At the r2SCAN with HSE06 band edges level, the Al self-interstitial in AlTaO4 (aluminum orthotantalate) [No. 109] (in the growth limit that most favours this defect) (remark: further charges may be stable) shows a midgap formation energy of -1.50 eV.
At the r2SCAN+rVV10 with HSE06 band edges level, a Se dopant on an I site in HfI4 (hafnium iodide) [No. 15] (Wyckoff position 8f (0.06, 0.12, 0.62), at the chemical potential limit most favorable to the defect) shows a midgap formation energy of 1.23 eV.
According to r2SCAN with HSE06 band edges, Ga on Ag's site in chalcopyrite AgGaSe2 [I-42d] (in the growth that favours it most) (remark: further charges may be stable) has a midgap formation energy of 0.83 eV.
At the r2SCAN with HSE06 band edges level, a Te dopant on a Sb site in Ca3SbBO3 [No. 194] (in the growth limit that most favours this defect) shows a midgap formation energy of 0.35 eV.